a film of Hf3In on ZrO2 was studied in r2SCAN with HSE06 band edges (remark: a learned potential made the glass; doubtful), where its p-type SBH equals 4.267 eV. a film of crystalline Zr3ScC4 on HfO2 was studied in r2SCAN with HSE06 band edges (remark: a learned potential made the glass; doubtful), where its p-type SBH equals 4.546 eV. a film of crystalline Hf3NbC4 on ZrO2 was studied in r2SCAN with HSE06 band edges (remark: a learned potential made the glass; doubtful), where its p-type SBH equals 3.771 eV. Within r2SCAN with HSE06 band edges, a film of LaPt on SiO2 (remark: a learned potential made the glass; doubtful) is found to have a p-type SBH of 6.21 eV. Within r2SCAN with hybrid band edges, La0.7B0.3O1.29N0.14/GaN (remark: a learned potential made the glass) is found to have a hole tunneling barrier of -0.086 eV. Within r2SCAN with HSE06 band edges, AlW on amorphous HfO2 (remark: a learned potential made the glass; doubtful) is found to have a p-type SBH of 4.212 eV. a film of largely disordered LuNi on ZrO2 was studied in r2SCAN with HSE06 band edges (remark: a learned potential made the glass; doubtful), where its p-type SBH equals 4.429 eV. Within r2SCAN with HSE06 band edges, a film of crystalline Zr3ScC4 on Al2O3, with 2 interfacial O atoms per nm² (remark: a learned potential made the glass; doubtful) is found to have a p-type SBH of 4.818 eV. Within r2SCAN with hybrid band edges, amorphous Ca0.6La0.4O1.2 on 4H-SiC (remark: a learned potential made the glass) is found to have a hole tunneling barrier of 2.083 eV. Within r2SCAN+rVV10 with HSE06 band edges, a film of Ni(100) [Fm-3m] on Bi2SiO5(100) [Cmc2_1] (remark: this method failed a lab check: a barrier's change between two metals on one substrate) is found to have a p-type SBH of 2.40 eV. Zr0.6Ti0.4O2/4H-SiC was studied in r2SCAN with hybrid band edges (remark: a learned potential made the glass), where its hole tunneling barrier equals 2.018 eV. Within r2SCAN+rVV10 with HSE06 band edges, Au(111)/single-layer BiOI (remark: this method failed a lab check: a barrier's change between two contacts, against spectra) is found to have a p-type SBH of 2.287 eV. Zr0.9Mg0.1O1.9/GaN was studied in r2SCAN with hybrid band edges (remark: a learned potential made the glass), where its hole tunneling barrier equals 1.161 eV. a film of crystalline TaN on ZrO2, with 2 interfacial O atoms per nm² was studied in r2SCAN with HSE06 band edges (remark: a learned potential made the glass; doubtful), where its p-type SBH equals 3.334 eV. Within r2SCAN with hybrid band edges, La0.7Sc0.3O1.09N0.27/4H-SiC (remark: a learned potential made the glass) is found to have a hole tunneling barrier of 0.561 eV. Within r2SCAN with HSE06 band edges, a film of crystalline ScZrN2 on HfO2, with 2 interfacial O atoms per nm² (remark: a learned potential made the glass; doubtful) is found to have a p-type SBH of 3.766 eV. Within r2SCAN with hybrid band edges, Ca0.6Er0.4O1.03N0.11/4H-SiC (remark: a learned potential made the glass; 4f levels left out) is found to have a hole tunneling barrier of 1.16 eV. Within r2SCAN with HSE06 band edges, a film of crystalline Ti3Ir on ZrO2, with 7 interfacial O atoms per nm² (remark: a learned potential made the glass; doubtful) is found to have a p-type SBH of 4.063 eV. Within r2SCAN with HSE06 band edges, a film of crystalline Nb3TiN4 on ZrO2, with 4.5 interfacial O atoms per nm² (remark: a learned potential made the glass; doubtful) is found to have a p-type SBH of 3.185 eV. Within r2SCAN with hybrid band edges, Ta0.6Hf0.4O2.3/GaN (remark: a learned potential made the glass) is found to have a hole tunneling barrier of 0.919 eV. Within r2SCAN with hybrid band edges, Ta0.9Zr0.1O2.45/4H-SiC (remark: a learned potential made the glass) is found to have a hole tunneling barrier of 2.297 eV. Within r2SCAN with hybrid band edges, Tb0.7B0.3O1.5/GaN (remark: a learned potential made the glass; 4f levels left out) is found to have a hole tunneling barrier of 1.231 eV. Within r2SCAN with HSE06 band edges, a film of Zn3Cu on SiO2 (remark: a learned potential made the glass; doubtful) is found to have a p-type SBH of 5.161 eV. a film of Ni3Ru on SiO2 was studied in r2SCAN with HSE06 band edges (remark: a learned potential made the glass; doubtful), where its p-type SBH equals 4.899 eV.